Calculated properties

diamond cubic Si (Fd$\bar{3}$m), In–Zn defect pair (In$_\text{Si}$–Zn$_\text{Si}$), charge 0, spin 1/2, about Cs symmetry, nucleus: In with 3 Si at 2.52 to 2.54 Å and 1 Zn at 2.89 Å, part of the defect, 3.94 Å from the atom with the most spin by HSE06 (remark: the cell is far too small for this state) → net spin on the atom (in its Voronoi cell) 0.017 electrons, net s spin on the atom (in its PAW sphere) -0.002 electrons, net p spin on the atom (in its PAW sphere) 0.027 electrons, net d spin on the atom (in its PAW sphere) 0.008 electrons